DFT results

| formula | symmetry | lab value | functional | result |
|---|---|---|---|---|
| Mn4Al4SiGe3 | I4mm | - | DFT (r2SCAN) | ρ 5.436 g/cm3; mean nearest-neighbor separation 2.488 Å; a-axis length 5.428 Å; unit cell dimension c 11.89 Å; mean bond length at the Ge site for 9-fold coordination 2.618 Å; mean bond length at the Si site for 9-fold coordination 2.591 Å |
| LaAlO3 | R-3 | LaAlO3 (pseudocubic perovskite, R-3c): density 6.51 g/cm³ (single crystal, 298 K) | DFT (r2SCAN) | ρ 5.696 g/cm3; mean nearest-neighbor separation 1.998 Å; a-axis length 5.300 Å; unit cell dimension c 15.38 Å; average distance from the Al site to its 6 nearest neighbors 1.952 Å |
| Pt2IBr3 | P1 | - | DFT (r2SCAN) | ρ 6.848 g/cm3; mean nearest-neighbor separation 2.472 Å; a-axis length 6.350 Å; b-axis length 6.741 Å; unit cell dimension c 8.778 Å; mean bond length at the I site for 2-fold coordination 2.593 Å |
| ordered W0.5Mo0.5Se1.5Te0.5 | #156 | - | r2SCAN+D3(BJ) | ρ 8.242 g/cm3; mean nearest-neighbor separation 2.562 Å; a-axis length 3.354 Å; unit cell dimension c 13.33 Å; average distance from the W site to its 6 nearest neighbors 2.540 Å |
| InOScYb2 | #123 | - | DFT-PBEsol | ρ 8.844 g/cm3; mean nearest-neighbor separation 2.477 Å |
| AlZn2 | #12 | - | DFT (r2SCAN) | ρ 5.807 g/cm3; mean nearest-neighbor separation 2.699 Å; a-axis length 9.500 Å; b-axis length 2.699 Å; unit cell dimension c 7.790 Å; conventional unit-cell parameter β 115.4 degrees |
| Bi2Se2Te | #71 | Bi2Se2Te (tetradymite structure, R-3m): density 7.94 g/cm³ (from X-ray cell) | DFT (r2SCAN) | ρ 6.745 g/cm3; mean nearest-neighbor separation 2.968 Å; a-axis length 4.292 Å; b-axis length 5.841 Å; unit cell dimension c 13.82 Å; average distance from the Bi site to its 6 nearest neighbors 2.999 Å |
| Y3MoRu4 | P4/mmm | - | DFT (r2SCAN) | ρ 8.736 g/cm3; mean nearest-neighbor separation 2.811 Å; a-axis length 3.283 Å; unit cell dimension c 13.53 Å; average distance from the Mo site to its 8 nearest neighbors 2.713 Å |
| ordered TaMo1.5W0.5 | #65 | - | DFT (r2SCAN) | ρ 14.12 g/cm3; mean nearest-neighbor separation 2.753 Å; a-axis length 4.521 Å; b-axis length 13.56 Å; unit cell dimension c 3.197 Å; mean bond length at the Ta site for 8-fold coordination 2.776 Å |
| Ag2ScSi2 | #139 | - | DFT (r2SCAN) | ρ 6.045 g/cm3; mean nearest-neighbor separation 2.528 Å; a-axis length 4.003 Å; unit cell dimension c 10.87 Å; average distance from the Ag site to its 4 nearest neighbors 2.561 Å |
| MgO4S | #216 | MgO4S (orthorhombic): density 2.908 g/cm³ (calculated from X-ray cell) | DFT (r2SCAN) | ρ 1.700 g/cm3; mean nearest-neighbor separation 1.534 Å; a-axis length 7.776 Å; shortest interatomic distance involving Mg 1.907 Å |
| MoPd2 | #71 | - | DFT (r2SCAN) | ρ 11.51 g/cm3; mean nearest-neighbor separation 2.727 Å; a-axis length 2.743 Å; b-axis length 3.956 Å; unit cell dimension c 8.215 Å; average distance from the Mo site to its 12 nearest neighbors 2.758 Å |
| F6GaKTl2 | #225 | - | hybrid DFT (HSE06) | ρ 5.954 g/cm3; mean nearest-neighbor separation 2.221 Å; a-axis length 8.898 Å; average distance from the Tl site to its 12 nearest neighbors 3.162 Å |
| AuBa2In3 | #8 | - | DFT (r2SCAN) | ρ 7.258 g/cm3; mean nearest-neighbor separation 3.126 Å; a-axis length 11.93 Å; b-axis length 5.061 Å; unit cell dimension c 8.395 Å; conventional unit-cell parameter β 132.5 degrees |
| NSiVW | #25 | - | DFT (r2SCAN) | ρ 9.472 g/cm3; mean nearest-neighbor separation 2.203 Å; a-axis length 2.739 Å; b-axis length 2.866 Å; unit cell dimension c 6.183 Å; average distance from the V site to its 2 nearest neighbors 2.062 Å |
| Li2S2Se2SiZn | #5 | - | DFT-PBEsol | ρ 3.319 g/cm3; mean nearest-neighbor separation 2.274 Å; b-axis length 10.21 Å; unit cell dimension c 5.621 Å; conventional unit-cell parameter β 134.3 degrees |